{"formula": "bare (100) face of TiN", "case": "inhibitor layer of aniline (bound by aniline → C6H6N* + ½ H2), simulation cell cross-section 1.78 nm²", "xc": "optB88-vdW//r²SCAN+rVV10", "remark": "r2SCAN+rVV10 missed its lab check on layers' densities and losses; its electronic state is in doubt", "reaction energy per added molecule (from 3.4 to 3.9 per nm²) [eV]": -1.10, "reaction energy per added molecule (from 3.9 to 4.5 per nm²) [eV]": -1.10, "reaction energy per added molecule (from 4.5 to 5 per nm²) [eV]": -0.29}
{"formula": "amorphous Al2O3 with 7.2 OH/nm²", "case": "inhibitor layer of acetylacetone (enol) (bound by Hacac + OH* → C5H7O2* + H2O), simulation cell cross-section 1.11 nm²", "xc": "r²SCAN+rVV10", "remark": "this method missed its lab check on layers' densities and losses; one patch of a glass that a learned potential made; the slab has a lower form", "reaction energy per added molecule (from 0 to 0.9 per nm²) [eV]": -0.67, "reaction energy per added molecule (from 0.9 to 1.8 per nm²) [eV]": -0.56, "reaction energy per added molecule (from 1.8 to 2.7 per nm²) [eV]": -0.07, "reaction energy per added molecule (from 2.7 to 3.6 per nm²) [eV]": 0.06, "reaction energy per added molecule (from 3.6 to 4.5 per nm²) [eV]": 1.08}
{"formula": "clean Au(111)", "case": "ordered monolayer of the thiol C7H8S (R-SH → RS* + ½ H2, R = benzyl)", "xc": "BEEF-vdW on rev-vdW-DF2 geometries", "remark": "not checked against measurements; without the metal adatoms that real thiolates bind; without the herringbone reconstruction; a small difference, which magnifies errors", "reaction energy per added molecule (on going from 3.43 to 3.92 per nm², negative if favourable) [eV]": 0.0, "reaction energy per added molecule (on going from 3.92 to 4.58 per nm², negative if favourable) [eV]": -1.1}
{"formula": "amorphous HfO2 with 6.7 OH/nm²", "case": "inhibitor layer of aniline (bound by aniline + OH* → C6H6N* + H2O), simulation cell cross-section 1.19 nm²", "xc": "HSE06-D3(BJ)//r²SCAN+rVV10", "remark": "r2SCAN+rVV10 missed its lab check on layers' densities and losses; one patch of a glass that a learned potential made; the full layer is unfavourable at 200 °C and 100 Pa", "reaction energy per added molecule (from 3.3 to 4.2 per nm²) [eV]": 0.54, "reaction energy per added molecule (from 4.2 to 5 per nm²) [eV]": 1.22}
{"formula": "clean Ru(0001)", "case": "ordered monolayer of the phosphonic acid C12H24F3O3P (R-PO(OH)2 → RPO3H* + ½ H2, R = 12,12,12-trifluorododecyl)", "xc": "r²SCAN+rVV10 on rev-vdW-DF2 geometries", "remark": "not checked against measurements; a small difference, which magnifies errors", "reaction energy per added molecule (on going from 3.17 to 3.97 per nm², negative if favourable) [eV]": -3.8, "reaction energy per added molecule (on going from 3.97 to 4.54 per nm², negative if favourable) [eV]": -3.7}
{"formula": "clean W(110)", "case": "ordered monolayer of the phosphonic acid C12H24F3O3P (R-PO(OH)2 → RPO3H* + ½ H2, R = 12,12,12-trifluorododecyl)", "xc": "rev-vdW-DF2", "remark": "not checked against measurements; a small difference, which magnifies errors", "reaction energy per added molecule (on going from 3.54 to 4.04 per nm², negative if favourable) [eV]": -3.9, "reaction energy per added molecule (on going from 4.04 to 4.72 per nm², negative if favourable) [eV]": -4.8}
{"formula": "bare Mo(110)", "case": "inhibitor layer of HCOOH (bound by HCOOH → CHO2* + ½ H2), 1.54 nm² cell", "xc": "RPBE//r²SCAN+rVV10", "remark": "r2SCAN+rVV10 missed its lab check on layers' densities and losses", "reaction energy per added molecule (from 0 to 0.7 per nm²) [eV]": -1.19, "reaction energy per added molecule (from 0.7 to 1.3 per nm²) [eV]": -1.24, "reaction energy per added molecule (from 1.3 to 2 per nm²) [eV]": -1.11, "reaction energy per added molecule (from 2 to 2.6 per nm²) [eV]": -1.23, "reaction energy per added molecule (from 2.6 to 3.9 per nm²) [eV]": -1.16, "reaction energy per added molecule (from 3.9 to 5.2 per nm²) [eV]": -1.06}
{"formula": "non-crystalline Si3N4 with 4.3 surface NH2 and 4.3 surface NH per square nanometer", "case": "inhibitor layer of benzaldehyde (bound by benzaldehyde + H* → C7H7O*), simulation cell cross-section 1.16 nm²", "xc": "optB88-vdW//r²SCAN+rVV10", "remark": "r2SCAN+rVV10 missed its lab check on layers' densities and losses; one patch of a glass that a learned potential made; the slab has a lower form; this layer may not form", "reaction energy per added molecule (from 0 to 0.9 per nm²) [eV]": -0.98, "reaction energy per added molecule (from 0.9 to 1.7 per nm²) [eV]": -0.91, "reaction energy per added molecule (from 1.7 to 2.6 per nm²) [eV]": -0.87, "reaction energy per added molecule (from 2.6 to 3.4 per nm²) [eV]": -0.93, "reaction energy per added molecule (from 3.4 to 4.3 per nm²) [eV]": -0.86, "reaction energy per added molecule (from 4.3 to 5.2 per nm²) [eV]": 0.86}
{"formula": "clean Co(0001)", "case": "ordered monolayer of the phosphonic acid C2H7O3P (R-PO(OH)2 → RPO3H* + ½ H2, R = ethyl)", "xc": "r²SCAN+rVV10 on rev-vdW-DF2 geometries", "remark": "not checked against measurements; a small difference, which magnifies errors", "reaction energy per added molecule (on going from 3.17 to 3.81 per nm², negative if favourable) [eV]": -2.6, "reaction energy per added molecule (on going from 3.81 to 4.76 per nm², negative if favourable) [eV]": -2.0}
{"formula": "amorphous SiO2 with 4.1 OH/nm²", "case": "inhibitor layer of isopropanol (bound by iPrOH → C3H7O* + H*, opening a bond of the surface), simulation cell cross-section 1.45 nm²", "xc": "rev-vdW-DF2//r²SCAN+rVV10", "remark": "r2SCAN+rVV10 missed its lab check on layers' densities and losses; one more molecule would fit; one patch of a glass that a learned potential made; sensitive to the site; the slab has a lower form; this layer may not form", "reaction energy per added molecule (from 0.7 to 1.4 per nm²) [eV]": -1.15, "reaction energy per added molecule (from 1.4 to 2.1 per nm²) [eV]": -0.45}
{"formula": "clean Cu(100)", "case": "ordered monolayer of the thiol C12H26S (R-SH → RS* + ½ H2, R = dodecyl)", "xc": "rev-vdW-DF2", "remark": "not checked against measurements; without the metal adatoms that real thiolates bind; a small difference, which magnifies errors", "reaction energy per added molecule (on going from 3.94 to 4.51 per nm², negative if favourable) [eV]": -2.0, "reaction energy per added molecule (on going from 4.51 to 5.26 per nm², negative if favourable) [eV]": -2.1}
{"formula": "Si(100)-(2×1) with Cl-Si-Si-Cl surface dimers (one Cl per dimer atom)", "case": "inhibitor layer of butanethiol (bound by BuSH + Cl* → C4H9S* + HCl), simulation cell cross-section 1.18 nm²", "xc": "ωB97M-V//r²SCAN+rVV10", "remark": "r2SCAN+rVV10 missed its lab check on layers' densities and losses; this layer may not form", "reaction energy per added molecule (from 5.1 to 5.9 per nm²) [eV]": 0.32}
{"formula": "clean Ta(110)", "case": "ordered monolayer of the thiol C12H26S (R-SH → RS* + ½ H2, R = dodecyl)", "xc": "optB88-vdW on rev-vdW-DF2 geometries", "remark": "not checked against measurements; a small difference, which magnifies errors", "reaction energy per added molecule (on going from 3.72 to 4.35 per nm², negative if favourable) [eV]": -3.7, "reaction energy per added molecule (on going from 4.35 to 5.21 per nm², negative if favourable) [eV]": -3.3}
{"formula": "amorphous Ta2O5 with 4.7 OH/nm²", "case": "inhibitor layer of 3-hexyne (bound by hexyne + H* → C6H11*), simulation cell cross-section 1.27 nm²", "xc": "ωB97M-V//r²SCAN+rVV10", "remark": "r2SCAN+rVV10 missed its lab check on layers' densities and losses; one patch of a glass that a learned potential made; the slab has a lower form; this layer may not form", "reaction energy per added molecule (from 0 to 0.8 per nm²) [eV]": -1.94, "reaction energy per added molecule (from 0.8 to 1.6 per nm²) [eV]": -1.79, "reaction energy per added molecule (from 1.6 to 2.4 per nm²) [eV]": -1.73, "reaction energy per added molecule (from 2.4 to 3.1 per nm²) [eV]": -1.74, "reaction energy per added molecule (from 3.1 to 3.9 per nm²) [eV]": -1.35}
{"formula": "bare monoclinic WO3(001)", "case": "ordered monolayer of the phosphonic acid C6H7O3P (R-PO(OH)2 → RPO3H* + H*, R = phenyl, H* on a surface anion)", "xc": "rev-vdW-DF2", "remark": "not checked against measurements; a small difference, which magnifies errors; at one density or more, protons moved, so the layer isn't quite the equation's product", "reaction energy per added molecule (on going from 1.84 to 3.69 per nm², negative if favourable) [eV]": -2.2}
{"formula": "hydroxylated w-ZnO(0001) with 5.6 bridging OH nm⁻²", "case": "inhibitor layer of (dimethylamino)trimethylsilane (bound by SiMe3(NMe2) + H* → SiC3H9* + C2H7N), simulation cell cross-section 1.44 nm²", "xc": "r²SCAN+rVV10", "remark": "this method missed its lab check on layers' densities and losses; this layer may not form", "reaction energy per added molecule (from 0 to 0.7 per nm²) [eV]": -1.04, "reaction energy per added molecule (from 0.7 to 1.4 per nm²) [eV]": -1.09, "reaction energy per added molecule (from 1.4 to 2.1 per nm²) [eV]": -1.17, "reaction energy per added molecule (from 2.1 to 2.8 per nm²) [eV]": -1.23, "reaction energy per added molecule (from 2.8 to 3.5 per nm²) [eV]": 0.61}
{"formula": "clean (10-10) facet of GaN", "case": "ordered monolayer of the thiol C8H18S (R-SH → RS* + H*, R = octyl, H* on a surface anion)", "xc": "rev-vdW-DF2", "remark": "not checked against measurements; a small difference, which magnifies errors", "reaction energy per added molecule (on going from 2.43 to 3.04 per nm², negative if favourable) [eV]": -3.8, "reaction energy per added molecule (on going from 3.04 to 4.06 per nm², negative if favourable) [eV]": -3.1}
{"formula": "bare monoclinic ZrO2(-111)", "case": "ordered monolayer of the sulfonic acid C18H38O3S (R-SO3H → RSO3* + H*, R = octadecyl, H* on a surface anion)", "xc": "optB88-vdW on rev-vdW-DF2 geometries", "remark": "not checked against measurements; a small difference, which magnifies errors", "reaction energy per added molecule (on going from 2.25 to 4.51 per nm², negative if favourable) [eV]": -3.6}